{"formula": "rhombohedral Cu₂MoCl₆", "sg": "R3̄", "case": "+1.5% equibiaxial strain in (0001)", "xc": "rev-vdW-DF2", "volume per atom [A^3/atom]": 22.1}
{"formula": "monoclinic Zn₄CoIr₇", "sg": "C2", "xc": "DFT (PBEsol)", "volume per atom [A^3/atom]": 13.5}
{"formula": "tetragonal Be₁₂Ti", "sg": "I4/mmm", "xc": "DFT (PBEsol)", "volume per atom [A^3/atom]": 8.5}
{"formula": "triclinic HgZn₂Cd₂STe₄", "sg": "P1", "case": "P1 chemical order, 67% hetero-pairs", "xc": "DFT (PBEsol)", "volume per atom [A^3/atom]": 29.4}
{"formula": "triclinic C₄N₅Te₃", "sg": "P1̄", "case": "4.5 GPa", "xc": "r2SCAN+D3(BJ)", "volume per atom [A^3/atom]": 14.0}
{"formula": "monoclinic Sn₄Si₉C", "sg": "Cm", "case": "[001] axis strained uniaxially by -0.8%", "xc": "r2SCAN meta-GGA", "volume per atom [A^3/atom]": 21.6}
{"formula": "orthorhombic BaSr₂FeO₅", "sg": "Immm", "case": "AFM, alternating (110) planes", "xc": "r2SCAN meta-GGA", "remark": "doubtful", "volume per atom [A^3/atom]": 14.7}
{"formula": "tetragonal AgAl₃Bi₂Se₂", "sg": "P4̄m2", "case": "2 GPa", "xc": "DFT (PBEsol)", "volume per atom [A^3/atom]": 26.9}